Simulation summary

B33 HfPt in Cmcm, r2SCAN structure, axes a < c < b by HSE06 + Boltzmann transport with a constant mean free path (remark: the same calculation in r2SCAN missed its lab check; the lattice has imaginary phonons at 295 K in one or more functionals) => ordinary low-field Hall coefficient R_H for B ∥ a at 295 K (negative for electrons) -1.92 ×10⁻¹⁰ m³/C, low-field ordinary Hall constant at 295 K for a field applied along the b direction (positive if hole-like) 0.611 ×10⁻¹⁰ m³/C, normal Hall coefficient at 295 K in a weak magnetic field parallel to c (negative for n-type conduction) -1.07 ×10⁻¹⁰ m³/C, 295 K ordinary Hall coeff. (low field, avg. over directions, − for electrons, + for holes) -0.793 ×10⁻¹⁰ m³/C
LaMgCu₂ in P6₃/mmc, r2SCAN structure by r2SCAN + Boltzmann transport with a constant relaxation time (remark: this method missed its lab check on Hall coefficients for a constant mean free path; so anisotropic that a polycrystal's value can lie far from the mean) => ordinary low-field Hall coefficient R_H for B ∥ a at 295 K (negative for electrons) 2.05 ×10⁻¹⁰ m³/C, normal Hall coefficient at 295 K in a weak magnetic field parallel to c (negative for n-type conduction) 1.44 ×10⁻¹⁰ m³/C, 295 K ordinary Hall coeff. (low field, avg. over directions, − for electrons, + for holes) 1.85 ×10⁻¹⁰ m³/C
AlB2-type BaGa₂, r2SCAN structure by LAK + Boltzmann transport with a constant relaxation time (remark: the same calculation in r2SCAN missed its lab check on Hall coefficients for a constant mean free path; the mean Hall coefficient's sign depends on the scattering that is assumed; so anisotropic that a polycrystal's value can lie far from the mean) => ordinary low-field Hall coefficient R_H for B ∥ a at 295 K (negative for electrons) -11.4 ×10⁻¹⁰ m³/C, normal Hall coefficient at 295 K in a weak magnetic field parallel to c (negative for n-type conduction) 37.4 ×10⁻¹⁰ m³/C, 295 K ordinary Hall coeff. (low field, avg. over directions, − for electrons, + for holes) 4.88 ×10⁻¹⁰ m³/C
RbBi2 in Fd-3m, r2SCAN structure by r2SCAN + SOC + Boltzmann transport with a constant relaxation time (remark: the same calculation in r2SCAN missed its lab check on Hall coefficients for a constant mean free path; without dispersion, so weakly bound layers or chains may lie too far apart) => weak-field ordinary Hall coefficient at 295 K -0.628 ×10⁻¹⁰ m³/C
Ca3Ni4Ga4 in I-43m, r2SCAN structure by LAK + Boltzmann transport with a constant relaxation time (remark: the same calculation in r2SCAN missed its lab check on Hall coefficients for a constant mean free path) => weak-field ordinary Hall coefficient at 295 K -2.76 ×10⁻¹⁰ m³/C
Zr₂PbC MAX phase, r2SCAN structure by HSE06 + Boltzmann transport with a constant relaxation time (remark: the same calculation in r2SCAN missed its lab check on Hall coefficients for a constant mean free path; so anisotropic that a polycrystal's value can lie far from the mean) => ordinary low-field Hall coefficient R_H for B ∥ a at 295 K (negative for electrons) -5.63 ×10⁻¹⁰ m³/C, normal Hall coefficient at 295 K in a weak magnetic field parallel to c (negative for n-type conduction) -1.65 ×10⁻¹⁰ m³/C, 295 K ordinary Hall coeff. (low field, avg. over directions, − for electrons, + for holes) -4.30 ×10⁻¹⁰ m³/C
Heusler Au₂ZrIn in Fm3̄m, r2SCAN structure by r2SCAN + Boltzmann transport with a constant mean free path (remark: this method missed its lab check) => weak-field ordinary Hall coefficient at 295 K -4.50 ×10⁻¹⁰ m³/C
RhSn₂ in I4/mcm, r2SCAN structure by PBEsol + Boltzmann transport with a constant mean free path (remark: the same calculation in r2SCAN missed its lab check) => ordinary low-field Hall coefficient R_H for B ∥ a at 295 K (negative for electrons) 2.04 ×10⁻¹⁰ m³/C, normal Hall coefficient at 295 K in a weak magnetic field parallel to c (negative for n-type conduction) -2.12 ×10⁻¹⁰ m³/C, 295 K ordinary Hall coeff. (low field, avg. over directions, − for electrons, + for holes) 0.654 ×10⁻¹⁰ m³/C
LaAuAl3 in I4mm, r2SCAN structure by r2SCAN + SOC + Boltzmann transport with a constant relaxation time (remark: the same calculation in r2SCAN missed its lab check on Hall coefficients for a constant mean free path) => ordinary low-field Hall coefficient R_H for B ∥ a at 295 K (negative for electrons) 1.64 ×10⁻¹⁰ m³/C, normal Hall coefficient at 295 K in a weak magnetic field parallel to c (negative for n-type conduction) 0.192 ×10⁻¹⁰ m³/C, 295 K ordinary Hall coeff. (low field, avg. over directions, − for electrons, + for holes) 1.16 ×10⁻¹⁰ m³/C
LaIrGe in I4₁md, r2SCAN structure by HSE06 + Boltzmann transport with a constant relaxation time (remark: the same calculation in r2SCAN missed its lab check on Hall coefficients for a constant mean free path) => ordinary low-field Hall coefficient R_H for B ∥ a at 295 K (negative for electrons) 5.61 ×10⁻¹⁰ m³/C, normal Hall coefficient at 295 K in a weak magnetic field parallel to c (negative for n-type conduction) -2.48 ×10⁻¹⁰ m³/C, 295 K ordinary Hall coeff. (low field, avg. over directions, − for electrons, + for holes) 2.92 ×10⁻¹⁰ m³/C
SrPt₃Al₂ in P6/mmm, r2SCAN structure by r2SCAN + SOC + Boltzmann transport with a constant mean free path (remark: the same calculation in r2SCAN missed its lab check; so anisotropic that a polycrystal's value can lie far from the mean) => ordinary low-field Hall coefficient R_H for B ∥ a at 295 K (negative for electrons) 2.81 ×10⁻¹⁰ m³/C, normal Hall coefficient at 295 K in a weak magnetic field parallel to c (negative for n-type conduction) -13.1 ×10⁻¹⁰ m³/C, 295 K ordinary Hall coeff. (low field, avg. over directions, − for electrons, + for holes) -2.50 ×10⁻¹⁰ m³/C
D022 NbPd₃, r2SCAN structure by HSE06 + Boltzmann transport with a constant mean free path (remark: the same calculation in r2SCAN missed its lab check) => ordinary low-field Hall coefficient R_H for B ∥ a at 295 K (negative for electrons) 1.83 ×10⁻¹⁰ m³/C, normal Hall coefficient at 295 K in a weak magnetic field parallel to c (negative for n-type conduction) 1.60 ×10⁻¹⁰ m³/C, 295 K ordinary Hall coeff. (low field, avg. over directions, − for electrons, + for holes) 1.75 ×10⁻¹⁰ m³/C
NbO in Pm-3m, r2SCAN structure by r2SCAN + Boltzmann transport with a constant mean free path (remark: this method missed its lab check; the mean Hall coefficient's sign depends on the scattering that is assumed) => weak-field ordinary Hall coefficient at 295 K -0.817 ×10⁻¹⁰ m³/C
Ca₂Ni₁₂As₇ in P6̄, r2SCAN structure by LAK + Boltzmann transport with a constant mean free path (remark: the same calculation in r2SCAN missed its lab check; the mean Hall coefficient's sign depends on the scattering that is assumed; so anisotropic that a polycrystal's value can lie far from the mean) => ordinary low-field Hall coefficient R_H for B ∥ a at 295 K (negative for electrons) 0.372 ×10⁻¹⁰ m³/C, normal Hall coefficient at 295 K in a weak magnetic field parallel to c (negative for n-type conduction) -2.01 ×10⁻¹⁰ m³/C, 295 K ordinary Hall coeff. (low field, avg. over directions, − for electrons, + for holes) -0.422 ×10⁻¹⁰ m³/C
L12 LaPb₃, r2SCAN structure by LAK + Boltzmann transport with a constant relaxation time (remark: the same calculation in r2SCAN missed its lab check on Hall coefficients for a constant mean free path; the mean Hall coefficient's sign depends on the scattering that is assumed) => weak-field ordinary Hall coefficient at 295 K -0.196 ×10⁻¹⁰ m³/C
YZn3 in Pnma, r2SCAN structure, axes b < a < c by r2SCAN + SOC + Boltzmann transport with a constant mean free path (remark: the same calculation in r2SCAN missed its lab check) => ordinary low-field Hall coefficient R_H for B ∥ a at 295 K (negative for electrons) 2.19 ×10⁻¹⁰ m³/C, low-field ordinary Hall constant at 295 K for a field applied along the b direction (positive if hole-like) 1.81 ×10⁻¹⁰ m³/C, normal Hall coefficient at 295 K in a weak magnetic field parallel to c (negative for n-type conduction) 5.89 ×10⁻¹⁰ m³/C, 295 K ordinary Hall coeff. (low field, avg. over directions, − for electrons, + for holes) 3.30 ×10⁻¹⁰ m³/C
Heusler LuPd₂In in Fm3̄m by r2SCAN + Boltzmann transport with electron-phonon scattering (remark: this method missed its lab check on Hall coefficients for a constant mean free path; may not be converged; the functionals disagree on the Hall coefficient's sign) => weak-field ordinary Hall coefficient at 295 K 0.137 ×10⁻¹⁰ m³/C, phonon-limited Hall mobility μ_H at 295 K 0.91 cm2/V·s
MgIn₃ in Pm3̄m by r2SCAN + Boltzmann transport with electron-phonon scattering (remark: this method missed its lab check on Hall coefficients for a constant mean free path; may not be converged; the functionals disagree on the Hall coefficient's sign) => weak-field ordinary Hall coefficient at 295 K 0.088 ×10⁻¹⁰ m³/C, phonon-limited Hall mobility μ_H at 295 K 1.1 cm2/V·s
LaRuGe3 in I4mm, r2SCAN structure by HSE06 + Boltzmann transport with a constant relaxation time (remark: the same calculation in r2SCAN missed its lab check on Hall coefficients for a constant mean free path) => ordinary low-field Hall coefficient R_H for B ∥ a at 295 K (negative for electrons) 1.83 ×10⁻¹⁰ m³/C, normal Hall coefficient at 295 K in a weak magnetic field parallel to c (negative for n-type conduction) 3.73 ×10⁻¹⁰ m³/C, 295 K ordinary Hall coeff. (low field, avg. over directions, − for electrons, + for holes) 2.46 ×10⁻¹⁰ m³/C
Li2MgIn in Fm-3m by RPBE + Boltzmann transport with electron-phonon scattering (remark: the same calculation in r2SCAN missed its lab check on Hall coefficients for a constant mean free path) => weak-field ordinary Hall coefficient at 295 K 1.15 ×10⁻¹⁰ m³/C, phonon-limited Hall mobility μ_H at 295 K 11 cm2/V·s
SrHgSn in P63mc, r2SCAN structure by r2SCAN + SOC + Boltzmann transport with a constant mean free path (remark: the same calculation in r2SCAN missed its lab check; its Fermi surface is small, so slight doping could change this greatly) => ordinary low-field Hall coefficient R_H for B ∥ a at 295 K (negative for electrons) -39.1 ×10⁻¹⁰ m³/C, normal Hall coefficient at 295 K in a weak magnetic field parallel to c (negative for n-type conduction) -154 ×10⁻¹⁰ m³/C, 295 K ordinary Hall coeff. (low field, avg. over directions, − for electrons, + for holes) -77.4 ×10⁻¹⁰ m³/C
rock-salt yttrium monoselenide in Fm3̄m by PBEsol + Boltzmann transport with electron-phonon scattering (remark: the same calculation in r2SCAN missed its lab check on Hall coefficients for a constant mean free path; the lattice has imaginary phonons at 295 K in one or more functionals; the phonons aren't converged) => weak-field ordinary Hall coefficient at 295 K -2.36 ×10⁻¹⁰ m³/C, phonon-limited Hall mobility μ_H at 295 K 8.5 cm2/V·s
LaMg2Pd in Cmcm, r2SCAN structure, axes a < c < b by r2SCAN + Boltzmann transport with a constant relaxation time (remark: this method missed its lab check on Hall coefficients for a constant mean free path; the mean Hall coefficient's sign depends on the scattering that is assumed; so anisotropic that a polycrystal's value can lie far from the mean) => ordinary low-field Hall coefficient R_H for B ∥ a at 295 K (negative for electrons) 4.72 ×10⁻¹⁰ m³/C, low-field ordinary Hall constant at 295 K for a field applied along the b direction (positive if hole-like) -3.91 ×10⁻¹⁰ m³/C, normal Hall coefficient at 295 K in a weak magnetic field parallel to c (negative for n-type conduction) -8.66 ×10⁻¹⁰ m³/C, 295 K ordinary Hall coeff. (low field, avg. over directions, − for electrons, + for holes) -2.61 ×10⁻¹⁰ m³/C
La₂Ru₃Ge₅ in Ibam, r2SCAN structure, axes c < a < b by r2SCAN + Boltzmann transport with a constant mean free path (remark: this method missed its lab check; the bands' parts of the mean Hall coefficient nearly cancel, so unequal scattering could change even its sign; so anisotropic that a polycrystal's value can lie far from the mean) => ordinary low-field Hall coefficient R_H for B ∥ a at 295 K (negative for electrons) 5.47 ×10⁻¹⁰ m³/C, low-field ordinary Hall constant at 295 K for a field applied along the b direction (positive if hole-like) 58.8 ×10⁻¹⁰ m³/C, normal Hall coefficient at 295 K in a weak magnetic field parallel to c (negative for n-type conduction) -4.42 ×10⁻¹⁰ m³/C, 295 K ordinary Hall coeff. (low field, avg. over directions, − for electrons, + for holes) 20.0 ×10⁻¹⁰ m³/C